Simulation summary

crystal, case, method, remark, result
low-cristobalite SiO2(101) (single-silanol coverage: 4.9 nm⁻²), "band of the rock of CH3 bonded to Si (the 3rd highest in wavenumber of 3 such; one mode per cell) at the reacting site before the step O-SiMe3* + GaMe3 → O-GaMe2* + SiMe4 (earlier: SiMe3(NMe2) binds at O-H and loses NMe2 as HNMe2), lateral cell size 1.6 nm²", GGA-PBEsol, "not checked against measurements; less sure, as it couples to atoms that were held; rough, from few k-points", IR band intensity per simulation cell (sum over both field directions parallel to the surface) 1.4 km/mol
β-Si3N4(0001) with 6.0 NH2 and 6.0 NH per nm², "band of the wag of NH2 bonded to Si (mixed with the Si-N stretch of NH2 bonded to Hf and Si; one mode per cell) at the reacting site after the step N-H* + N-Hf(NH2)3* → (N)2Hf(NH2)2* + NH3 (earlier: HfCl4 binds at N-H and loses Cl as HCl, then NH3 replaces the grafted group's Cl with NH2, releasing HCl (three times)), 1.5 nm² cell", GGA-PBEsol, "not checked against measurements; the product may have lower forms; rough, from few k-points", IR band intensity per simulation cell (sum over both field directions parallel to the surface) 120 km/mol
"hydroxylated monoclinic HfO2(-111), with 2.3 terminal OH and 2.3 bridging OH per nm²", "band of the antisymmetric Ru-C stretch of CH bonded to two C and Ru (one mode per cell) at the reacting site after the step O-H* + RuCp2 → O-Ru(C5H5)* + CpH, 1.3 nm² cell", GGA-PBEsol, "not checked against measurements; the product may have lower forms; less sure, as it couples to atoms that were held", "integrated IR absorption intensity per cell, polarised along the surface normal 7.3 km/mol"
otherwise hydrogen-covered silicon (111) face, "band of the Si-B stretch of BH3 bonded to Si (one mode per cell) at the reacting site after the step B2H6(g) → BH3* + BH3(g) (at two neighbouring top atoms (bare Si and bare Si)), lateral cell size 1.2 nm²", rev-vdW-DF2, not checked against measurements; the product may have lower forms, "integrated IR absorption intensity per cell, polarised along the surface normal 2.3 km/mol"
a-InGaZnO4 terminated by OH at an areal density of 6.9 nm⁻², "band of the antisymmetric Si-O stretch of O bonded to C and Si (mixed with the O-C stretch of CH2 bonded to C and O; skeletal bend at Si bonded to four O; one mode per cell) at the reacting site after the step O-H* + Si(OEt)4 → O-Si(OEt)3* + EtOH, lateral cell size 1.2 nm²", rev-vdW-DF2, "not checked against measurements; one small patch, and a learned potential made the glass; the product may have lower forms", "integrated IR absorption intensity per cell, polarised along the surface normal 1.3 km/mol"
hydroxylated α-Al2O3(0001) with a bridging OH density of 15.3 nm⁻², "band of the O-H stretch of hydrogen-bonded OH bonded to two Al (the lower in wavenumber of 2 such; one mode per cell) at the reacting site after the step O-H* + SiPh(OMe)3 → O-SiPh(OMe)2* + MeOH, lateral cell size 1.4 nm²", GGA-PBEsol, "not checked against measurements; the product may have lower forms; rough, from few k-points", IR band intensity per simulation cell (sum over both field directions parallel to the surface) 310 km/mol
bare Ir(111) surface, "band of the wag of NH2 bonded to two Ir (the higher in wavenumber of 2 such; one mode per cell) at the reacting site after the step N2H4 → NH2* + NH2* (N2H4 dissociates at its N-N bond), lateral cell size 1.0 nm²", GGA-PBEsol, not checked against measurements; the product may have lower forms, "integrated IR absorption intensity per cell, polarised along the surface normal 0.0 km/mol"
bare Al(111) surface, "band of the antisymmetric C-H stretch of CH3 bonded to N (mixed with the symmetric C-H stretch of CH3 bonded to N; the lower in wavenumber of 2 such; 6 modes per cell) at the reacting site after the step Hf(NMe2)4 → Hf(NMe2)3* + NMe2*, lateral cell size 1.1 nm²", rev-vdW-DF2, not checked against measurements; the product may have lower forms, "integrated IR absorption intensity per cell, polarised along the surface normal 32 km/mol"
bare Ru(0001) surface, "band of the bend of CH bonded to two C and Ru (mixed with the C-C stretch of CH bonded to two C and Ru; the highest in wavenumber of 7 such; 2 modes per cell) at the reacting site after the step RuCp2 → Ru(C5H5)* + C5H5*, lateral cell size 1.0 nm²", GGA-PBEsol, not checked against measurements; the product may have lower forms, "integrated IR absorption intensity per cell, polarised along the surface normal 0.0 km/mol"